First-principles data

ordered Si0.5Ge0.25Sn0.25 in Cm, monoclinic, (001) in-plane biaxial strain of +0.5%
functional: DFT (PBEsol)
lattice constant a: 21.28 Å
lattice constant b: 4.070 Å
lattice constant c: 6.683 Å
density: 4.260 g/cm³
mean distance to the nearest neighbour: 2.439 Å
shortest distance from Ge to its first shell of neighbours: 2.382 Å

Pb2HfNbO6 in P4/mmm, tetragonal
functional: optB88-vdW
density of states within about 0.2 eV of the Fermi level: 0.390 states/eV per atom

ZrN (zirconium nitride) in P6_3/mmc, hexagonal, initial space group P-3m1
functional: DFT (PBE)
remark: doubtful
mean Fermi velocity: 4.671 10⁵ m/s

Cu2PbGeSe4 in I-4, tetragonal
functional: PBE+D3(BJ)
calculated band gap: 0.00 eV

HfNiSi4 in P2/c, monoclinic
functional: DFT (PBEsol)
density of states within about 0.4 eV of the Fermi level: 0.317 states/eV per atom

HfSSe in R3m
functional: r2SCAN+D3(BJ)-ATM
calculated smallest direct gap: 0.630 eV

Zn3Ag5 in Pm, monoclinic
functional: DFT (PBEsol)
density: 9.785 g/cm³
mean distance to the nearest neighbour: 2.710 Å
lattice constant a: 6.471 Å
lattice constant b: 2.863 Å
lattice constant c: 6.740 Å
β of the conventional cell: 92.06 °

Sn4ZnTe5 in I4/mmm, tetragonal
functional: MACE-MPA-0 (machine-learned potential)
remark: without LO-TO splitting
highest zone-center phonon: 125 cm⁻¹

PbTiO2Te in P4mm
functional: DFT (PBEsol)
remark: doubtful
mean electronic relative permittivity: 12.65
long-wavelength refractive index (mean over directions): 3.557

ordered Zr0.5Hf0.5O2 in Cmmm, orthorhombic
functional: DFT (PBE)
density: 7.166 g/cm³
mean distance to the nearest neighbour: 2.100 Å
lattice constant a: 6.896 Å
lattice constant b: 6.911 Å
lattice constant c: 3.245 Å
mean distance from the Hf site to its 6 nearest neighbours: 2.099 Å

Ta2VRu3Si3 in Amm2, orthorhombic, in the unit cell of Zr2VRu3Si3
functional: optB88-vdW
density of states within about 0.2 eV of the Fermi level: 0.882 states/eV per atom
spin polarisation near the Fermi level: 11.60 %
largest spin moment on one atom: 0.916 μB

ordered Ga0.5Al0.5P0.5Sb0.5 in Pmm2, orthorhombic, in the unit cell of GaAlAsSb
functional: MACE-MPA-0 (machine-learned potential)
bulk modulus: 46 GPa

MgSc7 in P-6m2
functional: DFT (PBEsol)
density of states within about 0.2 eV of the Fermi level: 1.888 states/eV per atom

CsPbCl3 (cesium lead chloride) in R3m, rhombohedral
functional: HSE06@PBE
calculated smallest direct gap: 2.489 eV

TiTaO4 in Cmmm, on the lattice of TiVO4
functional: r2SCAN meta-GGA
density of states within about 0.2 eV of the Fermi level: 0.519 states/eV per atom

K4BiAsCl12 in R-3m, rhombohedral
functional: r2SCAN meta-GGA
calculated band gap: 0.00 eV